First-principles data

* YZrN2 in P4/mmm, (110) surface, 4.7 Å film: PET-OMat-S (machine-learned potential) surface energy 1.0 J/m2
* (100)-oriented Fe1 La1 Ru1 Si2 surface in I-4m2, 6.2 Å film: MACE-MPA-0 (machine-learned potential) surface energy 1.7 J/m2
* (110)-oriented Nb4 Rh1 Ti4 surface in I4/mmm, 13.6 Å film: r2SCAN+D3(BJ) surface energy 2.6 J/m2
* (100)-oriented B1 Bi1 O3 surface in P21/c, 12.4 Å film: DFT-r2SCAN surface energy 0.2 J/m2
* ZrPdSb in Pnma, (001) surface, 4.0 Å film: mBEEF (remark: doubtful: it includes the strain energy of another functional's geometry) surface energy 1.5 J/m2
* (010)-oriented Co5 Ga6 Ni1 surface in Cmmm, 6.0 Å film: HISS (remark: doubtful: it includes the strain energy of another functional's geometry) surface energy 0.9 J/m2
* (100)-oriented Hf1 Ni2 Si2 surface in I4/mmm, 3.7 Å film: SevenNet-l3i5 (machine-learned potential) surface energy 1.6 J/m2
* (010)-oriented Cd1 Cu2 Ge1 S3 Se1 surface in Cm, 11.7 Å film: DFT-PBEsol surface energy 0.6 J/m2
* Ba2InO3F in P4/nmm, (100) surface, 10.4 Å film: DFT-r2SCAN surface energy 0.8 J/m2
* (100)-oriented Ba1 Co2 Ge2 surface in I4/mmm, 5.9 Å film: DFT-r2SCAN (remark: doubtful: it includes the strain energy of another functional's geometry) surface energy 1.2 J/m2
* (110)-oriented Te4 Ti3 surface in C2/m, 7.1 Å film: DFT-r2SCAN surface energy 0.7 J/m2
* (100)-oriented S2 Te1 Zn3 surface in Imm2, 9.9 Å film: Stillinger-Weber (force field) surface energy 0.9 J/m2
* Pt5Pd3 in P4/mmm, (110) surface, 7.8 Å film: EAM (force field) surface energy 2.1 J/m2
* Pt4Ag in R-3m, (0001) surface, 11.6 Å film: DFT-PBEsol surface energy 1.9 J/m2
* (010)-oriented P2 Pd8 Zn3 surface in Cmmm, 12.7 Å film: DFT-r2SCAN surface energy 1.3 J/m2
* (100)-oriented As1 P1 Sr2 Zn1 surface in Cmc21, 4.2 Å film: HISS (remark: doubtful: it includes the strain energy of another functional's geometry) surface energy 0.8 J/m2
* (11-20)-oriented C1 Sc2 surface in P-3m1, 8.2 Å film: MACE-MPA-0 (machine-learned potential) surface energy 1.5 J/m2
* (100)-oriented ordered In0.8Ga0.2As surface in I-4, 14.2 Å film: PBEsol+D3 (remark: doubtful: it includes the strain energy of another functional's geometry) surface energy 1.0 J/m2
* (10-10)-oriented Au5 Sc1 surface in P-62m, 13.0 Å film: DFT-PBEsol surface energy 1.2 J/m2
* YB2C in Pbam, (010) surface, 6.8 Å film: MS-PBEl (remark: doubtful: it includes the strain energy of another functional's geometry) surface energy 2.3 J/m2
* CaY3 in P-6m2, (11-20) surface, 5.4 Å film: DFT-HSE06 (remark: doubtful: it includes the strain energy of another functional's geometry) surface energy 0.9 J/m2
* (11-20)-oriented In1 Mg1 Zn1 surface in P-6m2, 6.9 Å film: DFT-HSE06 (remark: doubtful: it includes the strain energy of another functional's geometry) surface energy 0.6 J/m2
* Pt2Sn in I4/mmm, (100) surface, 7.8 Å film: PET-MAD-S 1.6 (machine-learned potential) surface energy 1.4 J/m2
* (100)-oriented Cd2 Hg1 S2 Te1 surface in I-4m2, 8.6 Å film: DFT-PBEsol surface energy 0.3 J/m2